First-principles data

IrMn2 in Cmmm, orthorhombic, (131) face by r²SCAN -> surface energy per unit area 2.1 J/m²
MnCo5Ga2 in R-3m, (11-20) surface by r²SCAN -> surface energy per unit area 2.1 J/m²
Al3Ag7 in Pmmn, orthorhombic, (301) face by r²SCAN -> surface energy per unit area 1.0 J/m²
GaMnGe in P4/nmm, tetragonal, (112) face by r²SCAN -> surface energy per unit area 1.1 J/m²
Ga5V2 in P4/mbm, tetragonal, (210) face by r²SCAN -> surface energy per unit area 1.4 J/m²
TaCu3Se2S2 in Cmm2, orthorhombic, (110) face by r²SCAN (remark: may be polar) -> surface energy per unit area 0.7 J/m²
ReGe2 in Pnma, orthorhombic, (210) face by r²SCAN -> surface energy per unit area 0.9 J/m²
V8InY7O32 in I-4, tetragonal, (001) face by r²SCAN -> surface energy per unit area 0.8 J/m²